First-principles data

| compound | space group | case | method | remark | result | measured |
|---|---|---|---|---|---|---|
| (110) HfSiO4 surface | I4_1/amd | 7.0 Å thick layer | HSE06@PBE | - | calculated bandgap energy 6.08 eV | bulk HfSiO4 (amorphous): band gap 6.0 eV |
| ordered W0.5Mo0.5S2 | Cm | two-dimensional crystal, 2L | hybrid DFT (HSE06) | doubtful | electron affinity 3.86 eV | - |